Relaxed structures from a DFT study of the reaction H2* + Cl* → HCl* + H* on Al/Rh-terminated RhAl(110) precovered with 6.9 Cl per nm²

They can include metastable forms and reference structures, such as a clean host or a free molecule. Learned potentials proposed many of the starting structures, and made any amorphous part.

A slab (Al32Cl7Rh32), relaxed in rev-vdW-DF2 with the first 32 atoms held:
71
Lattice="10.3569 0 0 -3.4523 9.7646 0 0 0 22.5" pbc="T T F"
Rh 0.863 1.221 6
Al 3.452 1.221 6
Rh 6.042 1.221 6
Al 8.631 1.221 6
Al 0 3.662 6
Rh 2.589 3.662 6
Al 5.178 3.662 6
Rh 7.768 3.662 6
Rh -0.863 6.103 6
Al 1.726 6.103 6
Rh 4.315 6.103 6
Al 6.905 6.103 6
Al -1.726 8.544 6
Rh 0.863 8.544 6
Al 3.452 8.544 6
Rh 6.042 8.544 6
Al 0 0 8.114
Rh 2.589 0 8.114
Al 5.178 0 8.114
Rh 7.768 0 8.114
Rh -0.863 2.441 8.114
Al 1.726 2.441 8.114
Rh 4.315 2.441 8.114
Al 6.905 2.441 8.114
Al -1.726 4.882 8.114
Rh 0.863 4.882 8.114
Al 3.452 4.882 8.114
Rh 6.042 4.882 8.114
Rh -2.589 7.324 8.114
Al 0 7.324 8.114
Rh 2.589 7.324 8.114
Al 5.179 7.324 8.114
Rh 0.879 1.214 10.194
Al 3.443 1.217 10.222
Rh 6.036 1.233 10.192
Al 8.633 1.222 10.211
Al 5.176 3.65 10.24
Al -0.011 3.668 10.22
Rh 2.585 3.672 10.216
Rh 7.774 3.662 10.209
Rh -0.878 6.119 10.201
Al 1.73 6.1 10.225
Rh 4.326 6.099 10.214
Al 6.888 6.096 10.221
Al -1.724 8.53 10.222
Rh 0.878 8.533 10.202
Rh 6.024 8.558 10.222
Al 3.452 8.552 10.251
Rh 2.515 0.001 12.207
Rh 4.315 2.351 12.233
Rh 9.462 2.436 12.19
Rh 0.873 4.847 12.2
Rh 5.969 4.873 12.215
Rh 2.519 7.339 12.241
Rh 7.769 7.253 12.2
Rh 7.734 0.091 12.25
Al 5.114 7.357 12.44
Al -3.419 9.744 12.397
Al 1.743 9.74 12.382
Al 1.69 2.445 12.454
Al 6.884 2.456 12.474
Al 3.445 4.877 12.495
Al 8.615 4.886 12.472
Al -0.021 7.316 12.477
Cl 9.268 0.765 14.275
Cl 6.418 7.256 14.337
Cl 2.933 2.537 14.392
Cl 6.522 3.595 14.42
Cl -0.481 4.837 14.4
Cl 3.065 6.139 14.406
Cl -0.232 8.621 14.384
